Formula	Space group	Functional	Rigidity modulus [GPa]	E [GPa]
K2HfTe2Cl	P63/mmc	r2SCAN+rVV10	19	49
InSnTaO$_6$	#150	DFT (r2SCAN)	77	203